With r²SCAN, we obtain for In3PSb2 [#156] an a of 4.483 Å and a c-axis length of 22.05 Å.
Calculations on P substituting for N (next to 6 Ti) in Ti4NbCN4 [#166] (8.33% P substitution) with r²SCAN yield a N(E) within ~0.4 eV of EF of 0.390 states/eV per atom.